Computed values

crystal, case, method, remark, result
(101)-oriented α-cristobalite SiO2 with a single-silanol surface concentration of 4.9 × 10¹⁴ cm⁻², "N atom (in a molecule with no bond to the surface; bonded to 2 H and N; accepting an H bond from O, donating an H bond to O) of intact adsorbed Me2NNH2, coverage 0.61 per nm²", r2SCAN ΔSCF on r2SCAN+rVV10 geometries, not checked against measurements, core-level N 1s binding-energy shift (relative to N bonded to 2 H and N in gaseous Me2NNH2) 0.84 eV; initial-state part of the N 1s shift (relative to N bonded to 2 H and N in gaseous Me2NNH2) 1.76 eV; final-state (screening) part of the N 1s shift (relative to N bonded to 2 H and N in gaseous Me2NNH2) -0.92 eV
"hydroxylated m-HfO2(-111) surface (OH coverage: 2.3 nm⁻² terminal, 2.3 nm⁻² bridging)", "band of the bend of CH bonded to two C and Ru (mixed with the C-C stretch of CH bonded to two C and Ru; the 4th highest in wavenumber of 6 such; 2 modes per cell) at the reacting site after the step O-H* + RuCp2 → O-Ru(C5H5)* + CpH, 1.3 nm² cell", rev-vdW-DF2, such values missed their lab check in r2SCAN+rVV10; the product may have lower forms, ω_harm (intensity-weighted mean) 979 cm^-1